Task: estimate the PBE with harmonic transition-state theory and trapping result for D in Rh with 1000 ppm Ir at 150 °C.
Answer: decimal logarithm of the apparent diffusion coefficient in square metres per second -11.96